Simulation summary

Compound, Space group, System, Method, Remark, Result
In₂Al₂NP₃, "Amm2, orthorhombic", (001) in-plane biaxial strain of -1.5%, MACE-MPA-0+D3(BJ) (machine-learned potential), -, ΔE vs. the undeformed cell 2.405 meV/atom; direction-averaged in-plane stress σip (positive for tension) -1.308 GPa
Mo₄Pt₃Ag, "Cmm2, orthorhombic", -, hybrid DFT (HSE06), -, calculated electronic band gap 0.00 eV
Al₃As₂Sb, "P3m1, trigonal", (0001) in-plane biaxial strain of -1%, DFT (r2SCAN), -, ΔE vs. the undeformed cell 2.399 meV/atom; direction-averaged in-plane stress σip (positive for tension) -1.553 GPa
ZrNiCuSi₂, "I4̄m2, tetragonal", uniaxial strain ∥ [100]: +2.4%, DFT (r2SCAN), without LO-TO splitting, ω_max(Γ) 503 cm⁻¹
In3AlAs2SbP, Cm, -, PBEsol+D3(BJ), -, volume 26.7 A^3/atom
LaYPd2, Fm-3m, -, r²SCAN+SOC, -, density of states N(E) averaged over approximately EF ± 0.2 eV 0.638 states/eV per atom; mean Fermi speed 6.001 10⁵ m/s
Zn₂AsN₃, "Cmc2₁, orthorhombic", -, DFT (r2SCAN), -, direction-averaged hole mass mh (harmonic mean) 0.930 m0
Al₂PtPd, "P4/mmm, tetragonal", -, MACE-MPA-0 (machine-learned potential), -, elastic tensor component C11 153.7 GPa; elastic tensor component C12 172.6 GPa; elastic tensor component C13 160.4 GPa; elastic tensor component C33 217.6 GPa; elastic tensor component C44 75.99 GPa
Pt₃AuAl₈, "Pm3̄m, cubic", -, LAK, doubtful, AuAl₂–PtAl₂ mixing energy (Fm3̄m endmembers as reference) -3.102 meV/atom
CdBr₂, "Fm3̄m, cubic", -, LAK, -, volume 29.1 A^3/atom
Au₃Pd, "P6₃/mmc, hexagonal", -, r²SCAN+rVV10, -, volume 16.6 A^3/atom
ordered MoS₀.₅SeTe₀.₅, "Pm, monoclinic", -, DFT (LDA), -, direction-averaged hole mass mh (harmonic mean) 1.049 m0; G_VRH 38.69 GPa; polycrystalline Young's modulus (Hill) 94.48 GPa; Poisson's ratio (Voigt–Reuss–Hill average) 0.221